Calculated properties

- α-As<sub>2</sub>Te<sub>3</sub>, In-for-As substitution, Wyckoff position 4i, 6-fold coordinated by Te, average bond length 2.87 Å: DD-RSH-CAM shortest In–Te bond length, q = 0 2.88 Å, Δr(In) from the lattice site, q = 0 0.21 Å